LaCu2O4 [I41/a], neutral He interstitial, 28-atom cell by PBEsol+DMFT → highest instantaneous on-site magnetic moment of the d electrons 0.899 μ_B
Ta3NbCo12 [P-6m2] by PBEsol+DMFT (remark: doubtful: the result may have an error that comes from the set-up or the analysis) → highest instantaneous on-site magnetic moment of the d electrons 1.733 μ_B
CaFeSn3 [I4mm], (100) surface, 7.1 Å film by PBEsol+DMFT → highest instantaneous on-site magnetic moment of the d electrons 2.334 μ_B, effective mass enhancement 2.865